Computed values

Au on the Pd(100) seed (−2% strain, 0.003 ML/s deposition at 290 K)
functional: VASP (PBE)
diffusion barrier on the terrace: 0.552 eV
step-down barrier E_down: 0.488 eV
log10 of the number of islands per cm²: 12.43
uncovered seed fraction at 1 ML: 2.67 %
fraction of atoms exchanged into the seed layer: 0.0 %

palladium homoepitaxy on the (100) surface at a growth temperature of 390 K and a growth rate of 0.001 ML/s
functional: DFT (PBE)
diffusion barrier on the terrace: 0.730 eV